Q: What does r²SCANh give for SnSb32O47 (space group P1)?
A: The net moment is 0.00 μB/atom.

Q: What does r²SCAN give for Zr4ZnN3 (space group No. 194)?
A: The net moment is 0.00 μB/atom.

Q: What does r²SCAN give for Zn3Ni2Ca (space group No. 191)?
A: The net moment is 0.00 μB/atom.

Q: What does r²SCAN give for Al8HgIr9 (space group No. 129)?
A: The net moment is 0.00 μB/atom.

Q: What does r²SCAN give for Ni3Hg2Ga2 (space group I4/mmm)?
A: The net moment is 0.00 μB/atom.

Q: What does r²SCAN give for RhLaGe (space group No. 129)?
A: The net moment is 0.00 μB/atom.

Task: estimate the HSE result for Al2GaLiO2N2 (space group No. 4).
Answer: net moment 0.00 μB/atom

Q: What does r²SCAN give for W3Ti3C5N (space group No. 186)?
A: The net moment is 0.00 μB/atom.

Q: What does r²SCAN give for RhIn2Ni4SbO12 (space group No. 146) (remark: the magnetic order is undecided)?
A: The net moment is 0.30 μB/atom.

Q: What does r²SCAN+U give for FeLiRb2F6 (space group No. 225)?
A: The net moment is 0.00 μB/atom.

Q: What does r²SCAN give for Pd4CoB (space group No. 87) (remark: the magnetic order is undecided)?
A: The net moment is 0.32 μB/atom.

Q: What does r²SCAN give for GaCoY (space group No. 62)?
A: The net moment is 0.00 μB/atom.

Task: estimate the SCAN result for NbHfO4 (space group No. 2).
Answer: net moment 0.00 μB/atom

Task: estimate the r²SCAN result for Hf3BaN4 (space group No. 166).
Answer: net moment 0.00 μB/atom

Task: estimate the r²SCAN result for Mo2WSe6 (space group No. 63).
Answer: net moment 0.00 μB/atom

Task: estimate the HSEsol result for Sn8Zn8Cu16OTe7Se24 (space group No. 1).
Answer: net moment 0.00 μB/atom

Q: What does r²SCAN+rVV10 give for SnTiCu2Cs2O6 (space group No. 11)?
A: The net moment is 0.00 μB/atom.

Task: estimate the r²SCAN+rVV10 result for half-Heusler PdYSb.
Answer: net moment 0.00 μB/atom

Task: estimate the r²SCAN+rVV10 result for Sn2Ca3As2Se2 (space group No. 164).
Answer: net moment 0.00 μB/atom

Task: estimate the r²SCAN result for RuFe3Zr4Ge4 (space group No. 111).
Answer: net moment 0.67 μB/atom

Q: What does r²SCAN give for Pt4CsSiTe2 (space group No. 123)?
A: The net moment is 0.00 μB/atom.

Q: What does r²SCAN give for B6AsP5 (space group C2)?
A: The net moment is 0.00 μB/atom.

Q: What does r²SCAN give for SnZr4C3 (space group No. 194)?
A: The net moment is 0.00 μB/atom.

Q: What does r²SCAN give for SrRuO4 (space group I41/a)?
A: The net moment is 0.00 μB/atom.

Task: estimate the r²SCAN result for Kurrol's salt (NaPO3) (space group No. 14).
Answer: net moment 0.00 μB/atom

Task: estimate the r²SCAN result for TaHf4Ba5N10 (space group No. 85).
Answer: net moment 0.00 μB/atom

Task: estimate the r²SCAN result for Sc5O (space group No. 15) (remark: the magnetic order is undecided).
Answer: net moment 0.13 μB/atom

Q: What does rev-vdW-DF2 give for Ga8SbBr8Cl7 (space group No. 3)?
A: The net moment is 0.00 μB/atom.

Task: estimate the r²SCAN result for AgNb3 (space group No. 12).
Answer: net moment 0.00 μB/atom

Q: What does r²SCAN+rVV10 give for Cs2Sn2WN4 (space group R-3)?
A: The net moment is 0.00 μB/atom.

Task: estimate the r²SCAN+U result for Mo3Cr2O12 (space group No. 148).
Answer: net moment 0.00 μB/atom

Task: estimate the r²SCAN result for Re2Mo3Ba3Rb2O20 (space group No. 88).
Answer: net moment 0.00 μB/atom